When Si incorporated on the As sublattice in monoclinic arsenic selenide (space group P21/c, #14) (Wyckoff position 4e, coordinated by 3 Se at 2.42 Å on average) is calculated with r2SCAN+rVV10 with HSE06 band edges (remark: a charge may not be stable; such peaks were too low in GaN; this method missed its lab check on levels), the emission peak if radiative (hole capture at charge -1) is 0.73 eV. When a Zn atom (neighbours O at 1.96, 1.97 and 1.98 Å; H at 1.76 Å; nearest metal Zn at 2.76 Å; 1.76 Å from the defect) at an O vacancy holding one H (charge +1; as H on metal; the missing O was bonded to 1 In and 3 Zn; nearest metals Zn at 1.7 Å, In at 2.2 Å, Zn at 2.4 Å, Zn at 2.5 Å and In at 3.3 Å) in amorphous In-Zn-O with In:Zn = 1:1 is calculated with LAK ΔSCF on r2SCAN geometries (remark: not checked against measurements; a learned potential made the glass; without the cell's charged background, about 0.2 eV higher per unit of positive charge), the core-level Zn 2p binding-energy shift (relative to its element's mean in the defect-free film) is 0.06 eV. We ran ωB97M-V//ωB97X-D3(BJ) on the process MoF3(g) + e⁻ → MoF2(g) + F⁺(g) + 2e⁻ (remark: not checked against measurements) and found that its thermochemical threshold energy at 0 K is 22.88 eV. We ran HSEsol on a complex of N incorporated on the O sublattice and an interstitial H atom in alpha-aluminum oxide (space group R-3c, #167) (most favourable atomic arrangement for each defect charge) (remark: not checked against measurements) and found that its relaxation volume (charge 0) is 3.4 Å³, its slope of the formation energy with tensile biaxial strain in the (001) plane (charge 0) is -66 meV/%, its slope of the formation energy with tensile strain under uniaxial stress along [100] (charge 0, minimum over orientations) is -34 meV/% and its slope of the formation energy with tensile strain under uniaxial stress along [100] (charge 0, maximum over orientations) is -16 meV/%. We ran harmonic transition-state theory on rev-vdW-DF2 on the reaction CNH2* → CNH* + H* on Co(0001) (remark: this method missed its lab check on barriers) and found that its log10 of the forward rate constant in s⁻¹ (200 °C) is 1.4, its log10 of the forward rate constant in s⁻¹ (300 °C) is 3.3, its log10 of the forward rate constant in s⁻¹ (400 °C) is 4.6 and its log10 of the backward rate constant in s⁻¹ (300 °C, per site at unit coverages) is 3.5. When gaseous BCl3(py)⁺ (doublet, cation of: trichloro(pyridine)boron) is calculated with ωB97X-D3(BJ), the highest Hirshfeld spin population on one Cl atom is 0.49 and the Hirshfeld spin population on the pyridine ligand is 0.00. We ran rev-vdW-DF2//r2SCAN+rVV10 on SiH4 adsorbed at the bare (100) facet of MgO (coverage 0.71 × 10¹⁴ cm⁻², molecular state) (remark: not checked against measurements) and found that its adsorption energy (negative if bound) is -0.25 eV. We ran CCSD(T)//ωB97X-D3(BJ) on gaseous GaMe2(NCO) (name: (isocyanato)dimethylgallium) (remark: not checked against measurements) and found that its vertical ionization energy is 10.05 eV, its adiabatic ionization energy is 9.48 eV, its adiabatic electron affinity is 0.57 eV and its anion vertical detachment energy is 1.60 eV. We ran transition-state theory on r2SCAN+rVV10 on the reaction [C2H3O2]* + HfI4 → I* + [C2H3O2]HfI3 at a full inhibitor layer of acetic acid (bound by AcOH + NH2* → C2H3O2* + NH3; 4.3 per nm²), less one molecule per cell, on amorphous Si3N4 with 4.3 NH2 and 4.3 NH per nm² (1.16 nm² cell, gas at 10 Pa) (remark: not checked against measurements; its edge-sharing tetrahedra may be unusually reactive; one patch of a glass that a learned potential made; the slab has a lower form; with estimated vibrations) and found that its log10 of the net rate per site in s⁻¹, ignoring competing reactions (150 °C) is -18.2, its log10 of the net rate per site in s⁻¹, ignoring competing reactions (250 °C) is -12.2 and its log10 of the net rate per site in s⁻¹, ignoring competing reactions (350 °C) is -8.3. We ran rev-vdW-DF2 on a single O adatom on graphene (remark: not checked against measurements) and found that its adsorption energy from the free atom (negative if bound) is -2.152 eV. When a Ga atom (bonded to 4 O; 3.49 Å from the defect) at interstitial H (charge -1; as H on metal; nearest metals Zn at 1.7 Å, In at 1.9 Å, Zn at 3.0 Å, Ga at 3.3 Å and Ga at 3.5 Å) in low-density amorphous structure of InGaZnO4 at 5.53 grams per cubic centimetre is calculated with r²SCAN (remark: not checked against measurements; a learned potential made the glass; usually not the lowest form at this charge; without the cell's charged background, about 0.2 eV higher per unit of positive charge; with the core hole its sign may differ), the initial-state Ga 1s binding-energy shift (relative to its element's mean in the defect-free film) is -0.42 eV and the initial-state Ga 1s binding-energy shift (relative to the same atom without the defect) is -0.08 eV. We ran RPBE on the asymmetric [110] tilt grain boundary in fcc Cu with misorientation angle 45.0° and boundary planes (-2 2 7)/(-5 5 3) (remark: not checked against measurements; a lower structure may exist; may depend on the cell's size) and found that its grain boundary energy is 0.62 J/m². We ran ωB97M-V without VV10//ωB97X-D3(BJ) on gaseous Ta(SiCl3)Cl4 (name: tetrachloro(trichlorosilyl)tantalum) (remark: not checked against measurements) and found that its mean static electronic polarizability is 25.0 Å³. When a Cl atom (bonded to 2 Hf of the surface) of reacted Si2Cl6 (split into Cl4Si2 (on Hf and O) and 2 × Cl (on Hf)) on clean monoclinic HfO2(-111) surface (adsorbed at an areal density of 0.76/nm²) is calculated with HSE06 ΔSCF on r2SCAN+rVV10 geometries (remark: its lab check passed, but had no case like this; other products may be lower), the core-level Cl 2p3/2 binding energy (from the vacuum level of the adsorbate-free surface, calibrated to one measured line) is 203.46 eV. When the reaction Si-H + HCl → Si-Cl + H2 of one molecule with one Si-H bond in hydrogenated amorphous silicon carbonitride (a-SiCN:H, 39 at.% H, Si36N22C28H54 cell) (at one 1.49 Å bond picked for a low transition state, with the attacked Si bonded to 1 H, 1 N and 2 C, and the leaving H to 1 Si, with the molecule beside it, before it reacts) is calculated with r2SCAN+rVV10 (remark: the glass is a bond-switching model), the Bader charge of the attacked Si is 2.84 e, the Bader charge of the leaving H is -0.67 e, the Bader charge of the molecule's Cl is -0.38 e and the Bader charge of the transferred H is 0.33 e. When (O2)_i in a-InZnO (In:Zn = 2:1) (at a site beside a void where it rests at charge 0 as a triplet O2 molecule, with O bonded to Zn at 2.33 Å, and O bonded to Zn at 2.35 Å, Fermi level at the conduction band minimum, against O2 gas) is calculated with DD-PBE0 (remark: a learned potential made the glass; not checked against measurements, and a related check on crystals missed; without dispersion; one site in one model; includes a lasting rearrangement of the glass), the formation energy (charge -1) is 0.16 eV and the formation energy (charge -2) is -0.70 eV. We ran PBEsol (partly with r2SCAN force constants) + T-matrix and Boltzmann transport on H on P's site in zinc-blende AlP (space group F-43m) (neutral, H relaxed off the site, like an interstitial beside a vacancy, 1e20 defects/cm³) (remark: the same calculation in r2SCAN missed its lab check) and found that its mean phonon-defect scattering rate from the force-constant change alone (1 THz) is 1.1 ns⁻¹, its mean phonon-defect scattering rate from the force-constant change alone (1.5 THz) is 14 ns⁻¹, its mean phonon-defect scattering rate from the force-constant change alone (2 THz) is 190 ns⁻¹, its mean phonon-defect scattering rate from the force-constant change alone (3 THz) is 100 ns⁻¹, its mean phonon-defect scattering rate from the force-constant change alone (4 THz) is 93 ns⁻¹ and its mean phonon-defect scattering rate from the force-constant change alone (6 THz) is 110 ns⁻¹. We ran ωB97M-V//ωB97X-D3(BJ) on gaseous OsMe4⁻ (doublet, anion of: tetramethylosmium) and found that its electronic energy of the quartet relative to the doublet is 0.25 eV. We ran HSE06-D3(BJ)//r2SCAN+rVV10 on the reaction Li* + F* + H2(g) → LiH* + HF(g) at a top Li atom (originally bonded to 5 F) on LiF(100) (lateral cell area of 1.18 nm²) (remark: not checked against measurements) and found that its reaction energy of the ligand's uptake is 2.43 eV. When an O vacancy near the interface in HfO2/SiO2/Si(001) (0.1 Å into the amorphous HfO2 from interface 2, the first interface of SiO2 with HfO2, total charge +1, reaction: H in the O vacancy → the vacancy + H on a nearby anion) is calculated with r²SCAN (remark: one path at one site in one model; the products have a lower arrangement; not checked against measurements), the reverse barrier is 0.51 eV and the reaction energy (final less initial state) is 1.43 eV. When the Ir + Hg system (two neutral atoms in free space) (head-on approach along the lowest potential curve found, at the stated c.m. energy) is calculated with scalar-relativistic CCSD(T) (remark: not checked against measurements; lacks spin-orbit coupling, which matters here; less sure, as one determinant describes the pair poorly), the distance of closest approach (at 3 eV) is 2.057 Å, the distance of closest approach (at 10 eV) is 1.821 Å and the distance of closest approach (at 100 eV) is 1.287 Å. We ran r²SCAN on a Zn atom (bonded to 4 O; 3.77 Å from the defect) (the higher in coupling of 2 such) at an O vacancy holding two H (charge 0; as two H on metals; the missing O was bonded to 2 Ga and 1 Zn; nearest metals Ga at 1.7 Å, Zn at 2.0 Å, Ga at 2.0 Å, Ga at 3.1 Å and In at 3.4 Å) in non-crystalline In–Ga–Zn oxide with [In]:[Ga]:[Zn] = 1:3:2 (remark: such values missed their lab check; a learned potential made the glass) and found that its quadrupole coupling C_Q of ⁶⁷Zn is 22.8 MHz and its field-gradient asymmetry η is 0.74. We ran r2SCAN+rVV10 on the reaction P-O + H2 → P-H + H-O of one molecule with one P-O bond in Si32P4O74 supercell representing PSG with Si/P = 8 (at a single typical bond 1.57 Å long, where the attacked phosphorus has 4 P–O bonds and the leaving oxygen has 1 O–P and 1 O–Si bonds 153° apart) (remark: not checked against measurements; the glass is a bond-switching model) and found that its energy of the molecule beside the bond before it reacts (relative to the free gas and the empty glass) is -0.14 eV. We ran a collision-limit estimate on PBE0-D3(BJ) on the gas-phase reaction RhCp(CO)(PEt3) → RhCp(PEt3) + CO (remark: not checked against measurements; a ground state's spin is unsure) and found that its log10 of an upper bound on the high-pressure rate constant in s⁻¹ (200 °C) is -10.8, its log10 of an upper bound on the high-pressure rate constant in s⁻¹ (300 °C) is -5.8 and its log10 of an upper bound on the high-pressure rate constant in s⁻¹ (400 °C) is -2.2. When F incorporated on the O sublattice in rutile titania (space group P42/mnm, #136) (charge 0, spin 1/2, about Cs symmetry, nucleus: Ti with 6 O at 1.91 to 2.03 Å, 3.54 Å from the atom with the most spin) is calculated with PBEsol on HSE06 geometries (remark: not checked against measurements), the quadrupole coupling eQVzz/h of ⁴⁷Ti is -13.8 MHz. We ran PBEsol + Landauer transport on the Σ11 (332)[1-10] symmetric tilt grain boundary in CsCl-type RuAl (remark: the same calculation in r2SCAN missed its lab check on pure metals' clean boundaries) and found that its specific resistance is 1.21 fΩ m², its mean electron reflection probability is 62.5 % and its Landauer conductance per area is 0.5175 ×10¹⁵ S/m². When N2* → 2 N* on F-precovered Mo(110) (10.7 F/nm²) (simulation cell of 1.12 nm² in the surface plane) is calculated with rev-vdW-DF2 (remark: not checked against measurements; the layer rearranges into a higher form than its reference, and a lower one may exist; the layer has a lower arrangement that the search missed), the reaction energy (each species adsorbed separately) is -1.95 eV. We ran r2SCAN+rVV10 on h-BN-like GaN with 33.3% Y substitution on the cation sublattice, layers constrained to be planar (epitaxially strained to the (0001) plane of the wurtzite phase at +1% biaxial strain, single Ga32Y16N48 SQS) and found that its volume per cation site is 25.81 Å³, its c/a ratio is 1.475 and its mean in-plane stress (positive if tensile) is -9.2 GPa. When an S atom (in CH3O3S; bonded to 3 O and C) of the adsorbed product of the step OH* + MeSO3H → O3SMe* + H2O on α-cristobalite SiO2(101) with 4.9 single silanols per nm² (coverage 0.61 per nm²) is calculated with HSE06 ΔSCF on r2SCAN+rVV10 geometries (remark: its lab check passed, but had no case like this; the product may have lower forms), the core-level S 2p3/2 binding energy (from the vacuum level of the adsorbate-free surface, calibrated to one measured line) is 175.04 eV. When monoclinic Hf0.25Zr0.75O2, space group P21/c, with Ce substituted on 3.12% of the cation sublattice (fully relaxed, single Zr24Hf7CeO64 SQS) is calculated with r2SCAN+rVV10 (remark: not checked against measurements), the mean optical permittivity is 4.89. We ran r²SCAN on an O atom (bonded to 4 Zn; 3.41 Å from the defect) at an O vacancy (charge +2; the missing O was bonded to 1 In, 2 Ga and 1 Zn; nearest metals In at 2.2 Å, Ga at 2.2 Å, Ga at 2.4 Å, Zn at 3.1 Å and Ga at 3.2 Å) in non-crystalline In–Ga–Zn oxide with [In]:[Ga]:[Zn] = 4:2:3 (remark: such values missed their lab check; a learned potential made the glass; the structure isn't a minimum in HSE06) and found that its quadrupole coupling C_Q of ¹⁷O is -2.20 MHz and its field-gradient asymmetry η is 0.71. When gaseous FeCl(CO) (name: carbonylchloroiron) is calculated with B2GP-PLYP-D3(BJ)//ωB97X-D3(BJ) (remark: not checked against measurements; spin-contaminated), the adiabatic ionization energy is 7.85 eV, the vertical electron affinity is 1.18 eV, the adiabatic electron affinity is 1.49 eV and the anion vertical detachment energy is 1.15 eV.